crystal & symmetry & functional & remark & formation energy [eV per atom] \\
\hline
Nb4CrMoB4 & P4/m, No. 83 & r2SCAN meta-GGA & - & -0.68 \\
GePb5C5Sn & Pmm2 & TM & doubtful: it includes the strain energy of another functional's geometry & 1.19 \\
Mg6Te5Se & C2/m, No. 12 & vdW-DF2 & - & -0.91 \\
MgZnSn2As4 & Aem2, No. 39 & SevenNet-0 (machine-learned potential) & - & -0.24 \\
MoCo5 & Cmmm & SOGGA & doubtful: it includes the strain energy of another functional's geometry & 0.03 \\
SrMg2P2O8 & R3m, No. 160 & RPA@r2SCAN & - & -2.76 \\
ScCoSiC & Pmc2_1, No. 26 & DFT-LDA & doubtful: it includes the strain energy of another functional's geometry & -0.20 \\
LiZrIrSn & F-43m, No. 216 & PET-OMat-S (machine-learned potential) & - & -0.77 \\
K2Li2RhO4 & C2/m, No. 12 & r2SCAN meta-GGA & doubtful: it includes the strain energy of another functional's geometry & -1.58 \\
Co3Si & Pm-3m, No. 221 & HSE06 hybrid DFT & - & -0.33 \\
Fe9Co2Mn & P4/mmm, No. 123 & DFT (PBEsol) & - & 0.02 \\
Ba2CdF6 & I4/mmm, No. 139 & DFT (PBEsol) & - & -3.25 \\
MnInAsSe & R3m, No. 160 & LAK & not the ground state; doubtful: it includes the strain energy of another functional's geometry & -0.67 \\
Ta5Fe4Cu & P4/mmm & DFT (PBEsol) & - & -0.10 \\
SnSiO3 & R3m, No. 160 & r2SCAN meta-GGA & - & -1.89 \\
Po3Sb2 & R-3m & r2SCAN+D3(BJ) & - & -0.05 \\